r2SCAN+rVV10 predicts that a surface Mo atom (bonded to 10 Mo, and to Ru of the adsorbate; level with the adsorbate-free surface's top heavy atom; one of 2 alike) beside intact adsorbed Ru(EtCp)2 on adsorbate-free Mo (110) facet (coverage 0.89 × 10¹⁴ cm⁻²) (remark: partly dissociated, with a bond stretched by over 18%) has a shortest Mo–Mo bond length of 2.66 Å, a longest Mo–Mo bond length of 3.19 Å and a distance from surface Mo to the bonded Ru atom of the adsorbate of 3.03 Å.